Calculated properties

Compound; System; Functional; Remark; Smallest-magnitude principal value of the ¹¹⁵In hyperfine tensor [MHz]; ¹¹⁵In A-tensor principal component (middle in magnitude) [MHz]; A(¹¹⁵In) principal value (largest in magnitude) [MHz]
bixbyite diindium trioxide; indium-site beryllium (BeIn), charge +1, spin 1, on the In site with 6 O at a mean 2.19 Å, about C1 symmetry, nucleus: In with 6 O at 2.14 to 2.32 Å, 2.24 Å from the atom with the most spin; HSE06 hybrid DFT; "a lower, rearranged state exists; the isotropic part lacks core polarization"; -36.3; -37.2; -39.8